We ran HSEsol on ordered Nb5Mo0.5W0.5 in C2/m, #12 (remark: doubtful: it includes the strain energy of another functional's geometry) and found that its ΔH_mix relative to Nb5Mo (P-3m1) and Nb5W (P-3m1) is -0.462 meV/atom.